Computed values

| Formula | Symmetry | Method | Bulk modulus B [GPa] |
|---|---|---|---|
| rhombohedral Hf2Ti3Rh | No. 166 | r²SCAN | 137 |
| VSb2 | C2/m | r²SCAN | 80 |
| monoclinic Ba6S5F | No. 12 | r2SCAN+rVV10 | 44 |
| hexagonal NbVSe4 | No. 187 | r2SCAN+rVV10 | 43 |
| As2Se2S | R-3m | r2SCAN+rVV10 | 41 |
| monoclinic KAl9O14 | No. 14 | r²SCAN | 165 |
| orthorhombic Mg3Rh2Pt | No. 65 | r²SCAN | 131 |
| triclinic CaCuF6 | No. 2 | r²SCAN | 42 |
| hexagonal FeInO3 | - | r2SCAN+U | 188 |
| hexagonal Sr2Ag2BiSb | No. 187 | r2SCAN+rVV10 | 46 |
| monoclinic Y3CoSn3 | No. 12 | r²SCAN | 74 |
| hexagonal NbNiZn | No. 194 | r²SCAN | 180 |